DFT (r2SCAN) gives tetragonal HfVPd14 (P4/mmm) a magnetic moment at the V site of 1.62 Bohr magnetons.
DFT (r2SCAN) predicts that Y2ScCu2 (P4/mbm) has a μ_0M_s of 0.18 T and a spin polarisation at the Fermi level of 13 %.
DFT (r2SCAN) gives orthorhombic Mg3TiPt4 (Pmma) an EFG tensor eigenvalue V_zz for Ti of -1.15 ×10²¹ V/m², a Ti-site field-gradient asymmetry parameter of 0.42, a magnitude of e²qQ/h at the Ti site of 6.85 MHz and a position of the highest-frequency peak in the titanium NQR spectrum of 1.44 MHz.
hybrid DFT (HSE06) gives NaZnSb (P4/nmm) a computed lowest direct bandgap of 0.08 eV and a computed SOC-corrected band gap of 0.00 eV.
DFT (r2SCAN) gives rhombohedral Ti8C4ON3 (R-3m) a CIE 1976 lightness of 61, a CIE a* of 4, a CIELAB b* of -4 and a chroma C* of 6.
DFT (r2SCAN) predicts that orthorhombic CaCoNi (Imma) has a mean Bader effective charge Q_B of Ca of 1.25 e, a mean Bader effective charge Q_B of Co of -0.49 e and a mean Bader effective charge Q_B of Ni of -0.75 e.
DFT (r2SCAN) gives Sc8CTe3S3 (R-3m) an incompressibility of 73 GPa.
DFT (r2SCAN) gives orthorhombic ordered Ba0.75Ca0.25 (Immm) (remark: metallic, and in good metals electrons carry most of the heat) a ratio of bulk to shear moduli (K/G) of 1.53, a longitudinal wave velocity of 2.45 km s⁻¹, a v_t of 1.45 km s⁻¹, an average sound speed v_avg of 1.61 km s⁻¹, a Debye temp. of 122 K and a minimum lattice thermal conductivity of 0.19 W/m·K.
DFT (r2SCAN) predicts that BaAu6Sn2 (P4/mmm) has a mean Bader effective charge Q_B of Ba of 1.35 e, a mean Bader effective charge Q_B of Au of -0.33 e and a mean Bader effective charge Q_B of Sn of 0.31 e.
r2SCAN+U predicts that trigonal BiFeSbO6 (P-3) has a volume per atom of 12.5 Å3/atom.
DFT (r2SCAN) predicts that orthorhombic TiAgZn6 (Amm2) has a formation energy per atom of -0.09 eV atom⁻¹.
r2SCAN + SOC predicts that tetragonal Ti2MnCoIr2Ga2 (P-4m2) has an anisotropy constant K of -1.89 MJ/m³, a magnetocrystalline anisotropy energy of -0.66 meV per magnetic atom and a magnetization due to electron spin of 0.19 T.